compound	space group	theory	density [g/cm³]	mean distance to the nearest neighbour [Å]	lattice constant a [Å]	lattice constant b [Å]	lattice constant c [Å]	β of the conventional cell [°]
Zr2Ti2Si3GeTe4	C2	PBEsol	6.606	2.701	7.309	17.80	7.309	90.00